Crystal & Space group & Case & Functional & Length of the most stretched B–P bond at 17.5% shear strain [angstrom] & Length of the most stretched B–P bond at 21% shear strain [angstrom] & Length of the most stretched B–P bond at 24.5% shear strain [angstrom] & Length of the most stretched B–P bond at 28% shear strain [angstrom] & Length of the most stretched B–P bond at 31.5% shear strain [angstrom] & Length of the most stretched B–P bond at 35% shear strain [angstrom] \\
\hline
BP & No. 216 & (111)[1$\bar{1}$0] shear loading, all other σ$_{ij}$ = 0 & r2SCAN & 2.002 & 2.019 & 2.038 & 2.060 & 2.095 & 2.138 \\